Calculated properties

monoclinic HfO2 (space group P21/c), F on O's site next to In on Hf's site, charge -1, spin 1/2, on the O site with 3 Hf at a mean 2.08 Å, about C1 symmetry, nucleus: F with 2 Hf at 2.09 to 2.18 Å, 1 In at 2.28 Å and 1 O at 2.37 Å, part of the defect, 2.28 Å from the atom with the most spin
functional: DD-PBE0 on HSE06 geometries
remark: this charge is never the stable one
isotropic ¹⁹F hyperfine coupling a: 681 MHz
axial ¹⁹F hyperfine coupling b (A∥ = a + 2b): 41.3 MHz
net spin on the atom (in its Voronoi cell): 0.057 electrons

NiSi (space group Pnma), Al-N pair (Al on Si's site and N off-centre on a vacant Ni site), MnP type structure, 96-site supercell
functional: RPBE on rescaled r2SCAN geometries
remark: not checked against measurements; may include binding to the vacancy beside N; the interaction reaches far, so further shells and periodic images may matter
binding energy (of the most stable configuration found, positive if they attract): 0.377 eV

the reaction 3 MoO2Br2(g) + 4 SiH4(g) → Mo(s) + 2 MoOBr3(g) + 4 SiO(g) + 8 H2(g)
functional: optB88-vdW//rev-vdW-DF2
remark: this method missed its lab check, putting depositions too far uphill
electronic reaction energy: 5.77 eV
reaction free energy with each gas at 1 bar (200 °C): 0.99 eV
reaction free energy with each gas at 1 bar (300 °C): 0.08 eV
reaction free energy with each gas at 1 bar (400 °C): -0.85 eV

theta-aluminum(III) oxide, (Si$_{\mathrm{Al}}$ + Hf$_{\mathrm{Al}}$) complex, charge -1, spin 1/2, on the Al site with 4 O at a mean 1.77 Å and the Al site with 6 O at a mean 1.93 Å, about Cs symmetry, nucleus: Al with 6 O at 1.82 to 2.03 Å, 4.59 Å from the atom with the most spin
functional: r2SCAN on HSE06 geometries
remark: the isotropic part lacks core polarization
isotropic ²⁷Al hyperfine coupling a: 44.7 MHz
axial ²⁷Al hyperfine coupling b (A∥ = a + 2b): 1.98 MHz

fluorinated wurtzite ZnO(10-10), with 11.9 F per nm², ligand transfer F* + ZrCl4 → Cl* + ZrFCl3, which hands Cl to a top Zn atom (originally bonded to 4 F and 1 O), 1.34 nm² cell
functional: HSE06-D3(BJ)//r2SCAN+rVV10
remark: r2SCAN+rVV10 missed its lab check on barriers; a higher saddle may lie on the way; the surface is metastable, as it has a lower form
transition-state energy (relative to the separated reactants): -1.87 eV
reverse barrier (from the adsorbed products): 0.49 eV

CHCC adsorbed on Al-terminated D023-ZrAl3(110)
functional: rev-vdW-DF2
net Bader charge on the adsorbate: -2.48 e
work function change on adsorption (one adsorbate per 1.47 nm²): 0.00 eV
highest harmonic wavenumber of the adsorbate: 2946 cm-1

the product complex of the gas-phase protolysis WCl6 + (CH3)3CNH2 → W((CH3)3CNH)Cl5 + HCl, singlet
functional: ωB97X-D3(BJ)
W-Cl distance (bond that the reaction breaks): 3.98 Å
W-Cl Mayer bond order (bond that the reaction breaks): 0.15
H-N distance (bond that the reaction breaks): 1.13 Å
H-N Mayer bond order (bond that the reaction breaks): 0.65
W-N distance (bond that the reaction forms): 2.14 Å
W-N Mayer bond order (bond that the reaction forms): 0.69

first transition state in the aqueous cleavage of the Si-As bond of SiH2(OH)-AsH2 (a cluster model of arsenic-doped silicon) by HF2⁻ with NH4⁺, 3 further explicit waters, etchant at 1 mol/L, its parts already together, associative path; at this point: Si-F forms and H transfer
functional: ωB97M-V/SMD//B3LYP-D4
Si-As Wiberg bond order (bond to the leaving group): 0.85
intrinsic atomic orbital charge on the central Si: 1.03 e
intrinsic atomic orbital charge on the leaving As: -0.20 e
Si-F Wiberg bond order (forming bond): 0.20

amorphous In-Zn oxide (In:Zn = 5:1), O atom (bonded to 4 In; 3.58 Å from the defect) at interstitial H (charge -1; as a hydroxyl; nearest metals In at 2.6 Å, In at 3.0 Å, In at 3.0 Å, In at 3.3 Å and In at 3.3 Å)
functional: LAK on r2SCAN geometries
remark: such values missed their lab check; a learned potential made the glass; the structure isn't a minimum in HSE06; it may ionize in a larger cell; metals trap two of the electrons, and in HSE06 such forms are almost never as stable as charge +1; includes a lasting rearrangement of the glass
quadrupole coupling C_Q of ¹⁷O: 1.85 MHz

grain boundary diffusion of Cl along the Σ5 (310)[001] symmetric tilt grain boundary in fcc Rh
functional: r2SCAN
remark: this method missed its lab check
segregation energy from its most stable site in bulk Rh (negative if bound): -1.60 eV

Ga$_{2}$O$_{3}$ (amorphous), O atom (bonded to 3 Ga at 1.84 to 2.03 Å), defect-free, quenched sample 5
functional: HSE06 on r2SCAN geometries
remark: such values missed their lab check; a learned potential made the glass
quadrupole coupling C_Q of ¹⁷O: 5.85 MHz

interstitial oxygen near the SiO$_{2}$-on-Si$_{0.75}$Ge$_{0.25}$(001) interface, Si$_{0.75}$Ge$_{0.25}$ strained to Si, 0.8 Å into the Si0.75Ge0.25 from interface 2, bonded to 2 Si at charge 0, bonded to 2 Si at charge -2, Fermi level at the VBM of Si0.75Ge0.25, against O2 molecules
functional: HSE06
remark: one site in one model; not checked against measurements
formation energy (charge 0): -4.04 eV

rocksalt magnesium monoxide, (Ti$_{\mathrm{Mg}}$ + F$_{\mathrm{O}}$) complex, charge 0, spin 3/2, about Cs symmetry, nucleus: Ti with 5 O at 2.22 to 2.23 Å and 1 F at 2.28 Å, part of the defect and with the most spin
functional: HSE06
remark: transition-metal guests' couplings missed their lab check; much of the isotropic part may be the PAW potential's error; the orbital term is left out, and may be large
isotropic ⁴⁷Ti hyperfine coupling a: 17.1 MHz

Al2SbAs (space group P-4m2), Hf on Al's site, an ordered alloy
functional: HSE06
remark: this method missed its lab check on levels
zero phonon line (hole capture at charge 0): 1.16 eV
relaxation energy (hole capture at charge 0): 0.16 eV
mean phonon energy (hole capture at charge 0): 26 meV
lower bound on the Huang Rhys factor (hole capture at charge 0): 5.9
classical barrier to nonradiative capture (hole capture at charge 0): 1.60 eV
emission peak if radiative (hole capture at charge 0): 1.00 eV

gaseous Mo(CO)5(CNMe), name: pentacarbonyl(methyl isocyanide)molybdenum
functional: binary-encounter-Bethe (BEB) theory on G0W0 levels//ωB97X-D3(BJ)
remark: not checked against measurements
electron-impact ionization rate coefficient (Maxwellian electrons, kT = 2 eV): 1.5e-15 m³/s
electron-impact ionization rate coefficient (Maxwellian electrons, kT = 3 eV): 8.1e-15 m³/s
electron-impact ionization rate coefficient (Maxwellian electrons, kT = 5 eV): 4.1e-14 m³/s
electron-impact ionization rate coefficient (Maxwellian electrons, kT = 10 eV): 1.9e-13 m³/s

h-boron nitride (space group #194), (Mg$_{\mathrm{B}}$ + Mg$_{\mathrm{B}}$) complex, at the measured lattice, charge -1, spin 1/2, about C1 symmetry, nucleus: Mg with 4 N at 1.89 to 2.37 Å, part of the defect, 2.0 Å from the atom with the most spin
functional: DD-PBE0 on HSE06 geometries
remark: this charge is never the stable one
quadrupole coupling eQVzz/h of ²⁵Mg: -15.3 MHz
net spin on the atom (in its Voronoi cell): -0.002 electrons

SiC (space group F-43m), interstitial O at the Si core of the 90° Shockley partial, Burgers vector 1/6⟨112⟩, line along ⟨110⟩, glide plane (111), core structure: glide set, with the double-period reconstruction, one defect per 12.3 Å of line
functional: r2SCAN
remark: this method missed its lab check in Si
binding energy to the dislocation (positive if they attract, charge 0): 3.60 eV

cyclo[CCH$_{2}$CH$_{2}$CHCCHCH$_{2}$CH]* → cyclo[CCHCH$_{2}$CHCCHCH$_{2}$CH]* + H* on Pt(111)
functional: harmonic transition-state theory on optB88-vdW//rev-vdW-DF2
remark: the same calculation in rev-vdW-DF2 missed its lab check on barriers
log10 of the forward rate constant in s⁻¹ (200 °C): 4.7
log10 of the forward rate constant in s⁻¹ (300 °C): 6.2
log10 of the forward rate constant in s⁻¹ (400 °C): 7.3
log10 of the backward rate constant in s⁻¹ (300 °C, per site at unit coverages): 5.3

gas-phase reaction CrO2Cl2 + (CH3)2NNH2 → CrO2(CH3N(CH3)NH)Cl + HCl
functional: ωB97M-V//ωB97X-D3(BJ)
remark: this method missed its lab check on activation energies; part of the path wasn't followed, so the barrier may be higher
activation enthalpy at 298 K (from separated reactants, singlet path): 22.6 kJ/mol

gaseous C3F6, name: hexafluoropropene
functional: G0W0@ωB97X-D3(BJ)//ωB97X-D3(BJ)
binding energy of occupied level 7 (counted from the highest, with levels of like energy grouped): 17.8 eV
binding energy of occupied level 8 (counted from the highest, with levels of like energy grouped): 19.4 eV
binding energy of occupied level 9 (counted from the highest, with levels of like energy grouped): 19.8 eV

a-SiO$_{2}$ surface at a coverage of 4.1 OH/nm², band of the Si-O stretch of OH bonded to Si (mixed with the motion of the slab's own bonds; one mode per cell) at the reacting site after the step O-H* + (O)2Hf(C5H5)(NMe2)* → (O)3Hf(C5H5)* + HNMe2 (earlier: HfCp(NMe2)3 binds at O-H and loses NMe2 as HNMe2, then the grafted group loses NMe2 as HNMe2 to another O-H), 1.5 nm² cell
functional: PBEsol
remark: one small patch, and a learned potential made the glass; the product may have lower forms
mean length of the stretching bonds: 1.623 Å

normal spinel magnesium aluminium oxide, Ru$_{\mathrm{Mg}}$
functional: DD-RSH-CAM
distance from the Ru atom to its nearest neighbour, O (charge +1): 2.00 Å
displacement of the Ru atom from the lattice site (charge +1): 0.00 Å
distance from the Ru atom to its nearest neighbour, O (charge 0): 2.07 Å
displacement of the Ru atom from the lattice site (charge 0): 0.00 Å
distance from the Ru atom to its nearest neighbour, O (charge -1): 2.13 Å
displacement of the Ru atom from the lattice site (charge -1): 0.00 Å

reaction AlCl3* → AlCl2* + Cl* on Al-terminated γ-TiAl(110) precovered with 4.4 N(CH3)2 per nm², 1.37 nm² cell
functional: r2SCAN+rVV10//rev-vdW-DF2
remark: the same calculation in rev-vdW-DF2 missed its lab check on clean surfaces' barriers; the saddle has no imaginary mode on a rigid slab; the layer rearranges into a higher form than its reference, and a lower one may exist; any barrier to entering the layer is left out; the slab's lower magnetic state isn't used
energy of the transition state relative to the gas-phase reactant: -0.84 eV

amorphous In-Ga-Zn oxide (In:Ga:Zn = 2:3:1), O atom (bonded to 2 In and 2 Ga; 2.89 Å from the defect) at interstitial H (charge +1; as a hydroxyl; nearest metals Ga at 2.4 Å, Ga at 2.5 Å, In at 2.7 Å, Ga at 2.9 Å and Ga at 3.0 Å)
functional: r2SCAN
remark: not checked against measurements; a learned potential made the glass; without the cell's charged background, about 0.2 eV higher per unit of positive charge; with the core hole its sign may differ
initial-state O 1s binding-energy shift (relative to its element's mean in the defect-free film): 0.20 eV
initial-state O 1s binding-energy shift (relative to the same atom without the defect): 0.24 eV

ZnTe (space group F-43m), interstitial H, charge -1, C2v symmetry, local vibrational mode: the 4th highest of 4, mostly of atoms other than the defect's H
functional: r2SCAN
remark: may lie within the host's longitudinal optical band
share of the mode's kinetic energy (on a Zn 1.71 Å from the defect's H): 0.24
share of the mode's kinetic energy (on a Zn 1.72 Å from the defect's H): 0.22
share of the mode's kinetic energy (on a nearby Te): 0.19

amorphous In-Ga-Zn oxide (In:Ga:Zn = 3:2:1), O atom (bonded to 1 In and 2 Ga; 3.55 Å from the defect) at interstitial H (charge +1; as a hydroxyl; nearest metals Ga at 2.3 Å, Zn at 2.5 Å, Ga at 2.7 Å, In at 2.7 Å and Ga at 3.0 Å)
functional: HSE06 on r2SCAN geometries
remark: such values missed their lab check; a learned potential made the glass
quadrupole coupling C_Q of ¹⁷O: 5.65 MHz

vapor-phase conversion of ScBr$_{3}$ to Sc((CH$_{3}$)$_{3}$CNH)Br$_{2}$ by protonolysis with (CH$_{3}$)$_{3}$CNH$_{2}$ (byproduct HBr)
functional: CCSD(T)//ωB97X-D3(BJ)
remark: the same calculation in ωB97M-V missed its lab check on transition metals' reaction enthalpies
reaction enthalpy at 298 K: 72.5 kJ/mol

OH-terminated m-ZrO$_{2}$(-111) (4.5 bridging OH nm⁻²), surface Zr atom (bonded to 6 O, and to N of the adsorbate; 1.5 Å below the adsorbate-free surface's top heavy atom) beside intact adsorbed trisilylamine, coverage 0.75 per nm²
functional: r2SCAN on r2SCAN+rVV10 geometries
Bader charge of Zr (ground state): 2.65 e
Bader charge of Zr (with the core hole, counting its charge): 2.70 e

the reactant complex of the gas-phase ligand exchange InF3 + BCl3 → InClF2 + BCl2F, singlet
functional: PW6B95-D3(BJ)//ωB97X-D3(BJ)
remark: not checked against measurements
enthalpy at 298 K relative to the separated reactants: -37.6 kJ/mol

clean C54 TiSi$_{2}$(001) surface, B atom (bonded to 3 C, and to Si of the surface) of intact adsorbed BMe3, coverage 0.64 per nm²
functional: RPBE ΔSCF on r2SCAN+rVV10 geometries
remark: its lab check passed, but had no case like this; the thin slab distorts; the surface is metastable, as it has a lower form; a bond of the surface opens
core-level B 1s binding energy (from the Fermi level, calibrated to one measured line): 188.77 eV

[Y(C$_{2}$H$_{4}$NO$_{2}$)$_{2}$(H$_{2}$O)$_{4}$]+ in water, dodecahedral, singlet, ligand bound by 2 amine N and 2 carboxyl O; ligand, in any protonation state: glycinate
functional: B3LYP-D4/C-PCM with no outer waters
O-H bond length of the most positive H: 0.970 Å
zero-point energy: 618.9 kJ/mol
coordination number of Y: 8

bare Ti(0001) surface, reaction WF6 → WF5* + F* (dissociative adsorption), 1.19 nm² cell
functional: r2SCAN+rVV10
remark: not checked against measurements; may bind too weakly, as it quenches the slab's magnetism in r2SCAN+rVV10; r2SCAN+rVV10's magnetism here may be an artefact
adsorption energy before reaction (negative if bound): -2.56 eV